formula; symmetry; case; functional; result
HfZrSi₂O₈; Amm2; at 1.5 GPa; DFT-PBEsol; electron effective mass m* 0.38 m_0
La₂RuAlO₆; R-3; -; DFT-PBEsol; "a-axis length 5.533 Å; unit cell dimension c 13.01 Å; ρ_calc 7.246 g/cm³; mean nearest-neighbour (NN) spacing 2.012 Å; minimum first-shell distance around O 1.895 Å; maximum first-shell bond length around oxygen 2.032 Å"
AuCoSe₂; R3m; -; SCAN; "electronic DOS in a window of about ±0.2 eV centered on the Fermi energy 0.705 states/eV per atom; mean carrier speed at the Fermi energy 4.218 10⁵ m/s"
Ag5CuSn2; Pmm2; +1.5% uniaxial strain along [100]; DFT-r2SCAN; "electronic DOS in a window of about ±0.2 eV centered on the Fermi energy 0.277 states/eV per atom; strain energy Es 0.909 meV per atom; uniaxial stress (tension positive) 1.020 GPa"